Si on the Hf site adjacent to a H interstitial defect (Si_Hf–H_i) in HfSiO4 [I4_1/amd] (charge 0, spin 1/2, about C1 symmetry, nucleus: O with 1 Si at 1.61 Å and 1 Hf at 2.15 Å, 2.54 Å from the atom with the most spin) was studied in DD-PBE0 on HSE06 geometries (remark: this charge is never the stable one), where its isotropic ¹⁷O hyperfine coupling a equals -78.0 MHz, its axial ¹⁷O hyperfine coupling b (A∥ = a + 2b) equals -7.78 MHz and its net spin on the atom (in its Voronoi cell) equals 0.058 electrons.
A C atom (bonded to 2 C and O) of intact adsorbed hexafluoroacetylacetone (enol) on bare Ge(100), with buckled dimers (p(2×2)) (coverage 0.78 per nm²) was studied in r²SCAN ΔSCF on r²SCAN+rVV10 geometries (remark: its lab check passed, but had no case like this; less sure, as electrons probably drifted into a level that the hole pulls down), where its core-level C 1s binding energy (from the vacuum level of the adsorbate-free surface, calibrated to one measured line) equals 290.92 eV.
An In atom (bonded to 6 O at 2.11 to 2.25 Å) in amorphous In-Ga-Zn-O (In:Ga:Zn = 3:2:1) (pristine structure from quench run 3) was studied in HSE06 on r²SCAN geometries (remark: such values missed their lab check, which had only other elements; a learned potential made the glass), where its quadrupole coupling C_Q of ¹¹⁵In equals 218 MHz.
Within r2SCAN meta-GGA, an O atom (bonded to 1 In, 1 Ga and 1 Zn; 3.40 Å from the defect) at an O vacancy with one H 3.5 Å away (charge -1; as H on metal; the missing O was bonded to 3 In and 1 Zn; the metals nearest to the vacant site are Zn at 1.5 Å, Zn at 1.7 Å, Zn at 1.8 Å, Zn at 2.4 Å and Zn at 3.2 Å) in glassy InGaZnO4 (remark: not checked against measurements; a learned potential made the glass; metals trap two of the electrons, and in HSE06 such forms are almost never as stable as charge +1; includes a lasting rearrangement of the glass; without the cell's charged background, about 0.2 eV higher per unit of positive charge; with the core hole its sign may differ) is found to have an initial-state O 1s binding-energy shift (relative to its element's mean in the defect-free film) of -0.28 eV and an initial-state O 1s binding-energy shift (relative to the same atom without the defect) of -0.06 eV.